Computed values

(100)-oriented ScNiGe surface in Pnma, no. 62, spin-unpolarized / r2SCAN / surface formation energy 1.8 J/m²
(201)-oriented LaAc₄Pt₄ surface in C2/m, no. 12 / r2SCAN / surface formation energy 0.7 J/m²
Cu2Al2TeS3 in C2, (11-1) surface / r²SCAN+rVV10 / surface formation energy 0.6 J/m²
(001)-oriented LaBiTe surface in P4/nmm, no. 129 / r2SCAN / surface formation energy 0.4 J/m²
(031)-oriented Cu₂MgO₃ surface in Pmmn, no. 59 / r²SCAN+rVV10 / surface formation energy 1.3 J/m²
(101̄3)-oriented In₂HfF₆ surface in P3̄m1, no. 164 / r2SCAN (remark: perhaps lowered by a distortion) / surface formation energy 0.1 J/m²
SiPN3 in Cc, (111) surface / r2SCAN (remark: may be polar) / surface formation energy 2.2 J/m²
(061)-oriented SrMg₄Ag surface in Cmcm, no. 63 / r2SCAN / surface formation energy 0.7 J/m²